First-principles data

ordered GeCdS0.5Te1.5 in P4/mmm by LDA => N(E) within ~0.2 eV of E_F 0.257 states/eV per atom
Ta4Pt5Pd in P4/mmm, +4.5% uniaxial strain along [100] by HSE06 => N(E) within ~0.2 eV of E_F 0.566 states/eV per atom, uniaxial stress (tension positive) 11.89 GPa
NiTa2Se6 in C2/m, at 1.5 GPa by rVV10 => N(E) within ~0.2 eV of E_F 0.203 states/eV per atom
In4Bi in P-3m1, +2.4% shear strain between [0001] and [11-20] by LDA => N(E) within ~0.2 eV of E_F 0.396 states/eV per atom, total energy per atom referenced to zero strain 0.526 meV/atom, stress in shear 0.273 GPa
Pd7Cu in I4/mmm, on the lattice of Ag7Cu by optB88-vdW => N(E) within ~0.2 eV of E_F 1.777 states/eV per atom
RbAgBr3 in I4/m, +3% uniaxial strain along [100] by MS-PBEl => N(E) within ~0.2 eV of E_F 0.198 states/eV per atom
C11b Cr2Al in I4/mmm, +1% uniaxial strain along [100] by HSE06 => N(E) within ~0.2 eV of E_F 0.479 states/eV per atom, Fermi velocity averaged over the Fermi surface 4.783 10⁵ m/s
Y2Fe2In in Cmmm, +1.6% biaxial strain in the (010) plane by vdW-DF-cx => N(E) within ~0.2 eV of E_F 0.915 states/eV per atom
Co6Ag2FeNi in Amm2 by r²SCAN => N(E) within ~0.2 eV of E_F 0.746 states/eV per atom, spin polarization near the Fermi level -63.31 %, largest on-site spin moment 3.121 μ_B
In3S4 in C2/m by LDA => N(E) within ~0.2 eV of E_F 0.182 states/eV per atom
Ni3Ag2Cu2 in C2/m by GGA-PBEsol => N(E) within ~0.2 eV of E_F 1.037 states/eV per atom, spin polarization near the Fermi level -9.96 %, VRH shear modulus G 56.39 GPa, Young's modulus (Voigt–Reuss–Hill average) 152.5 GPa, largest on-site spin moment 0.051 μ_B, Poisson's ratio (Voigt–Reuss–Hill average) 0.352
K2Pd in P6/mmm by rMS-RPBEl => N(E) within ~0.2 eV of E_F 0.360 states/eV per atom, Fermi velocity averaged over the Fermi surface 6.531 10⁵ m/s